Computed values

- Ta4FeCo (space group I422), neutral cobalt vacancy (V(Co)), 24 atoms per supercell: HSE06 D(E) averaged from about 0.4 eV below to about 0.4 eV above EF 0.762 states/eV per atom
- MgLu2Ge2 (space group P4/mbm), indium incorporated on the germanium sublattice (In(Ge)), 1 out of 12: r2SCAN D(E) averaged from about 0.4 eV below to about 0.4 eV above EF 0.298 states/eV per atom
- Ir3Si (space group I4/mcm), cobalt incorporated on the silicon sublattice (Co(Si)), 1 out of 8: r2SCAN D(E) averaged from about 0.4 eV below to about 0.4 eV above EF 0.621 states/eV per atom, spin polarisation of the electronic states near the Fermi level 5.49 %, net spin magnetisation per cell 3.333 μ_B, largest on-site spin moment 2.268 μ_B
- Sc4AuGa3 (space group P4/mmm), neutral scandium-on-gallium antisite defect (Sc(Ga)) (site 1 of 2), 32 atoms per supercell: OFR2 D(E) averaged from about 0.4 eV below to about 0.4 eV above EF 0.767 states/eV per atom
- Pd3Al (space group P4/mbm): PBEsol D(E) averaged from about 0.4 eV below to about 0.4 eV above EF 0.630 states/eV per atom
- Ta3TiV2C6 (space group P3m1), germanium incorporated on the carbon sublattice (Ge(C)) (site 2 of 6), 1 out of 24: r2SCAN (remark: doubtful: the cells may differ in a second way, such as a distortion that only some of them made, so their differences needn't come from the stated change) D(E) averaged from about 0.4 eV below to about 0.4 eV above EF 0.368 states/eV per atom
- CaCuSb (space group P63/mmc), neutral copper vacancy (V(Cu)), 24 atoms per supercell: r2SCAN D(E) averaged from about 0.4 eV below to about 0.4 eV above EF 0.154 states/eV per atom
- TiIr2Al (space group I4/mmm): r2SCAN D(E) averaged from about 0.4 eV below to about 0.4 eV above EF 0.246 states/eV per atom
- Ba2FeTaO6 (space group P4/mmm), neutral barium interstitial (Ba(i)), 30 atoms per supercell: PBEsol (remark: not the ground state) D(E) averaged from about 0.4 eV below to about 0.4 eV above EF 0.246 states/eV per atom, spin polarisation of the electronic states near the Fermi level -50.68 %, net spin magnetisation per cell 11.53 μ_B, largest on-site spin moment 3.182 μ_B
- Ca2Pt7GaSi3 (space group I-4m2): MS-B86bl D(E) averaged from about 0.4 eV below to about 0.4 eV above EF 0.275 states/eV per atom
- CaMg4Ir (space group Pmma): r2SCAN D(E) averaged from about 0.4 eV below to about 0.4 eV above EF 0.475 states/eV per atom
- Pu2Ni2In (space group P4/mbm), neutral plutonium-on-indium antisite defect (Pu(In)), 30 atoms per supercell: PBEsol (remark: not the ground state) D(E) averaged from about 0.4 eV below to about 0.4 eV above EF 2.811 states/eV per atom, spin polarisation of the electronic states near the Fermi level 78.47 %, net spin magnetisation per cell 67.93 μ_B, largest on-site spin moment 4.945 μ_B